DFT results

SrIn2Bi, (100) film, about 10 Å thick (on the ordered crystal's own axes), with Tl for the outermost In
functional: PBEsol
work function Φ: 3.08 eV